Calculated properties

We ran PBEsol ΔSCF on r2SCAN+rVV10 geometries on a C atom (in C4H10Al; bonded to 3 H and C; one of 2 alike) of the adsorbed product of the step Si-H* + AlEt3 → Si-AlEt2* + C2H6 on 2×1-reconstructed Si(100) slab with both atoms of every dimer singly H-terminated (coverage 0.85 per nm²) (remark: its lab check passed, but had no case like this; the product may have lower forms) and found that its C 1s XPS binding energy referred to the vacuum level of the surface before adsorption and calibrated to a single measured peak is 289.49 eV.
We ran HSE06 ΔSCF on r2SCAN+rVV10 geometries on a C atom (bonded to 3 H and C) of intact adsorbed EtSH on fluorinated monoclinic HfO2(-111), with 18.3 F per nm² (coverage 0.76 per nm²) (remark: its lab check passed, but had no case like this; the surface is metastable, as it has a lower form; a bond of the surface opens) and found that its C 1s XPS binding energy referred to the vacuum level of the surface before adsorption and calibrated to a single measured peak is 291.07 eV.
When a C atom (in C8H10O2Ru; bonded to 3 C and Ru; one of 2 alike) of the adsorbed product of the step Ru(dmbd)(CO)3 → Ru(dmbd)(CO)2* + CO* (dmbd = 2,3-dimethylbutadiene) on Mo(110) (clean surface) (coverage 0.89 per nm²) is calculated with PBEsol ΔSCF on r2SCAN+rVV10 geometries (remark: its lab check passed, but had no case like this; the product may have lower forms; a charge-transfer final state, so the main line may lie higher), the C 1s core-level binding energy (CLBE, Fermi-level reference, aligned to one measured peak) is 284.78 eV.
When a C atom (in C4H10AlO; bonded to H, O and 2 C) of reacted AlMe2(OiPr) (split into C4H10AlO (on O) and CH3 (on Si)) on amorphous SiO2 with a surface OH density of 4.1 nm⁻² (coverage 0.69 per nm²) is calculated with r2SCAN ΔSCF on r2SCAN+rVV10 geometries (remark: its lab check passed, but had no case like this; one small patch, and a learned potential made the glass; the surface is metastable, as it has a lower form; other products may be lower), the C 1s XPS binding energy referred to the vacuum level of the surface before adsorption and calibrated to a single measured peak is 292.14 eV.
We ran r2SCAN ΔSCF on r2SCAN+rVV10 geometries on a C atom (bonded to 2 H and 2 C; one of 2 alike) of intact adsorbed (benzene)(1,3-cyclohexadiene)ruthenium on bare (100) face of TiN (coverage 0.86 per nm²) (remark: its lab check passed, but had no case like this; partly dissociated, with a bond stretched by over 18%; the hole is probably overscreened in this small cell; a charge-transfer final state, so the main line may lie higher) and found that its C 1s core-level binding energy (CLBE, Fermi-level reference, aligned to one measured peak) is 285.70 eV.
We ran HSE06 ΔSCF on r2SCAN+rVV10 geometries on a C atom (bonded to 3 H and Si; one of 2 alike) of intact adsorbed SiMe2(NMe2)2 on bare monoclinic ZrO2(-111) (coverage 0.75 per nm²) (remark: its lab check passed, but had no case like this) and found that its C 1s XPS binding energy referred to the vacuum level of the surface before adsorption and calibrated to a single measured peak is 289.63 eV.
When a C atom (in C10H9Ru; bonded to H, 2 C and Ru; one of 7 alike) of reacted RuCp2 (split into C10H9Ru (on Ru) and H (on Ru)) on Ru(0001) (clean surface) (coverage 0.99 per nm²) is calculated with PBEsol ΔSCF on r2SCAN+rVV10 geometries (remark: its lab check passed, but had no case like this; other products may be lower), the C 1s core-level binding energy (CLBE, Fermi-level reference, aligned to one measured peak) is 284.40 eV.
When a C atom (in CO; bonded to O, and to Ni of the surface) of reacted Mo(CO)6 (split into C5MoO5 (on Al and Ni) and CO (on Ni)) on bare (110) face of NiAl (coverage 1.08 per nm²) is calculated with PBEsol ΔSCF on r2SCAN+rVV10 geometries (remark: its lab check passed, but had no case like this; other products may be lower), the C 1s core-level binding energy (CLBE, Fermi-level reference, aligned to one measured peak) is 286.19 eV.
When a C atom (in C6H23HfN6Ti; bonded to 3 H and N; one of 6 alike) of the adsorbed product of the step Hf-N-H* + Ti(NMe2)4 → Hf-N-Ti(NMe2)3* + HNMe2 (earlier: HfCl4 binds at N-H and loses Cl as HCl, then NH3 replaces the grafted group's Cl with NH2, releasing HCl (three times)) on β-Si3N4(0001) termination carrying 6.0 NH2 + 6.0 NH per nm² (coverage 0.67 per nm²) is calculated with r2SCAN ΔSCF on r2SCAN+rVV10 geometries (remark: its lab check passed, but had no case like this; the product may have lower forms), the C 1s XPS binding energy referred to the vacuum level of the surface before adsorption and calibrated to a single measured peak is 288.99 eV.
When a C atom (in C3H7Cl2Si; bonded to 2 H and 2 C) of reacted Si(nPr)Cl3 (split into C3H7Cl2Si (on O) and Cl (with no bond to the surface)) on amorphous Al2O3 with 7.2 OH per nm² (coverage 0.90 per nm²) is calculated with r2SCAN ΔSCF on r2SCAN+rVV10 geometries (remark: its lab check passed, but had no case like this; one small patch, and a learned potential made the glass; the surface is metastable, as it has a lower form; other products may be lower), the C 1s XPS binding energy referred to the vacuum level of the surface before adsorption and calibrated to a single measured peak is 290.06 eV.
We ran RPBE ΔSCF on r2SCAN+rVV10 geometries on a C atom (bonded to 2 N, and to Cu of the surface) of intact adsorbed 1,3-dimethylimidazol-2-ylidene on Cu(111) (clean surface) (coverage 1.14 per nm²) (remark: its lab check passed, but had no case like this) and found that its C 1s core-level binding energy (CLBE, Fermi-level reference, aligned to one measured peak) is 285.66 eV.
When a C atom (bonded to 3 H and O; C-O 1.42 Å; one of 3 alike) of intact adsorbed Ti(OMe)4 on bare (110) face of RuAl (coverage 1.00 per nm²) is calculated with RPBE ΔSCF on r2SCAN+rVV10 geometries (remark: its lab check passed, but had no case like this), the C 1s core-level binding energy (CLBE, Fermi-level reference, aligned to one measured peak) is 285.87 eV.
We ran r2SCAN ΔSCF on r2SCAN+rVV10 geometries on a C atom (bonded to H and 2 C, and to Rh of the surface; one of 3 alike) of intact adsorbed pyridine on bare Rh(111) (coverage 1.01 per nm²) (remark: its lab check passed, but had no case like this) and found that its C 1s core-level binding energy (CLBE, Fermi-level reference, aligned to one measured peak) is 284.17 eV.
When a C atom (in C2H6N; bonded to 3 H and N; one of 2 alike) of reacted ZrCp(NMe2)3 (split into C9H17N2Zr (on O and Zn) and C2H6N (on Ga)) on clean surface of InGaZnO4 in the amorphous phase (coverage 0.86 per nm²) is calculated with r2SCAN ΔSCF on r2SCAN+rVV10 geometries (remark: its lab check passed, but had no case like this; one small patch, and a learned potential made the glass; other products may be lower), the C 1s XPS binding energy referred to the vacuum level of the surface before adsorption and calibrated to a single measured peak is 291.09 eV.
We ran RPBE ΔSCF on r2SCAN+rVV10 geometries on a C atom (in C5MoO5; bonded to O and Mo; one of 3 alike) of reacted Mo(CO)6 (split into C5MoO5 (on W) and CO (on W)) on W(110) (clean surface) (coverage 0.88 per nm²) (remark: its lab check passed, but had no case like this; other products may be lower) and found that its C 1s core-level binding energy (CLBE, Fermi-level reference, aligned to one measured peak) is 285.71 eV.
We ran r2SCAN ΔSCF on r2SCAN+rVV10 geometries on a C atom (bonded to 3 H and C; one of 4 alike) of gaseous tetraethoxohafnium (Hf(OEt)4) (isolated molecule) (remark: its lab check passed, but lacked some of these elements) and found that its C 1s core-electron binding energy (CEBE) relative to vacuum after calibration to a single measured line is 290.35 eV, its C 1s binding energy shift relative to C bonded to 4 H in gas-phase CH4 is -0.49 eV, its initial-state part of BE(C 1s) − BE(1s of C bonded to 4 H in CH4 gas) is 0.17 eV and its final-state contribution to the C 1s core-level shift relative to C bonded to 4 H in gas-phase CH4 is -0.66 eV.
When a C atom (in C5HF6O2, which has no bond to the surface; bonded to H and 2 C) of reacted hexafluoroacetylacetone (enol) (split into C5HF6O2 (with no bond to the surface) and H (on N)) on AlN(0001) with three NH2 and one NH3 per four outermost Al atoms, one on each (coverage 1.00 per nm²) is calculated with HSE06 ΔSCF on r2SCAN+rVV10 geometries (remark: its lab check passed, but had no case like this; the slab has an unscreened polarization field; the slab's own field lowers the top's lines by roughly 0.55 eV against the substrate's; other products may be lower), the C 1s XPS binding energy referred to the vacuum level of the surface before adsorption and calibrated to a single measured peak is 288.11 eV.